Computed values

We ran r²SCAN molecular dynamics on the recoil ejection of MoO from the surface of MoS₂ monolayer with S partially exchanged for O (8.6 × 10¹⁴ cm⁻²) (kick along the outward normal to the group MoO as a whole with ligands that it shared with its neighbours, which has 3 Mo-S, 2 Mo-O and 2 O-Mo bonds to the surface and whose Mo lies 1.63 Å below the highest atom, 1.40 nm² cell at 0 K) (remark: not checked against measurements) and found that its outward translational energy of desorbed MoO (estimated, 18.8 eV recoil) is 1.49 eV and its outward translational energy of desorbed MoO (estimated, 20.48 eV recoil) is 3.84 eV.